Simulation summary

formula	symmetry	functional	result
LaNiAuGe2	I-4m2	DFT (r2SCAN)	DOS at EF with SOC 0.44 per eV per atom
BaAgCr2O8	P-1	r2SCAN shifted to the HSE06 gap	n at 589 nm along the indicatrix axis 31° from the crystallographic c axis 1.51; refractive index at 589 nm for light polarized at 51° to b 2.22; refractive index at 589 nm for light polarized at 45° to b 2.48